We ran PBEsol on LaNi4Si (Cmmm, orthorhombic) and found that its mean atomic volume is 13.9 Å³ per atom. When MgCu2F8 (I422, tetragonal) is calculated with PET-MAD-S 1.6 (machine-learned potential), the mean atomic volume is 11.4 Å³ per atom. We ran HSE06 on MnZr3O (Cmcm) and found that its mean atomic volume is 16.0 Å³ per atom. We ran rVV10 on C2H4N2Se2 (P2_1/c, monoclinic) and found that its calculated band gap is 1.51 eV. When NpB2Ge (R-3m, rhombohedral) is calculated with r²SCAN, the DOS near EF (about ±0.4 eV) is 0.818 states/eV per atom, the spin polarisation of the electronic states near the Fermi level is 54.33 % and the maximum atom-resolved spin moment is 3.605 μB. When Sc2Se3 (R-3) is calculated with GLLB-SC, the CBM effective mass is 0.86 m0. When Na3GaI4 (I4/mmm, tetragonal) (+3% uniaxial deformation along [110]) is calculated with HSE06, the lattice parameter a is 6.596 Å, the unit cell dimension c is 13.04 Å, the ρ_calc is 3.787 g/cm3, the average nearest-neighbor distance ⟨dNN⟩ is 3.243 Å, the smallest first-neighbour distance of sodium is 3.202 Å and the maximum first-shell bond length around sodium is 3.298 Å. We ran HSE06 on RaAs2O6 (P-31m, trigonal) (+2.4% [1-100] uniaxial strain, lateral dimensions fixed) (remark: doubtful) and found that its orientationally averaged effective hole mass (harmonic average) is 2.006 m0.